Calculated properties

At the r²SCAN+rVV10 level, the etch step (*Si)GeF3 + HF(g) + H2O(g) → *SiH + GeF4(g) + H2O(g) (HF breaking the last Ge-Si back bond, with H2O as the proton's relay) on Si(111), with one H on each top Si atom (1.15 nm² cell) shows a ZPE correction to E_a (from the adsorbed state) of -0.13 eV, a zero-point contribution to the energy of the transition state above the separated reactants of 0.05 eV, a ZPVE correction to the pre-reaction co-adsorption energy of both molecules of 0.18 eV and a zero-point vibrational energy correction to the overall reaction energy, separated reactants to separated products of 0.01 eV.

At the r²SCAN+rVV10 level, the reaction O-MoCl4* + H2O + H2O → O-MoCl3(OH)* + HCl + H2O (co-reactant's ligand exchange; following O-H* + MoCl5 → O-MoCl4* + HCl; the grafted Mo is bonded to one O of the surface) on α-cristobalite SiO2(101) with 4.9 single silanols per nm² (1.63 nm² cell) (remark: the saddle may be that of another motion) shows a zero-point correction to the activation barrier (from an intermediate) of -0.09 eV and a zero-point vibrational contribution to the energy of the activated complex, relative to the separated reactants of 0.07 eV.